Computed values

1. Ba3Sr2CaO6 (C2): vdW-DF-C09 (remark: doubtful: it includes the strain energy of another functional's geometry) mixing enthalpy with respect to C2/m Sr5CaO6 and C2/m Ba5CaO6 19.46 meV atom⁻¹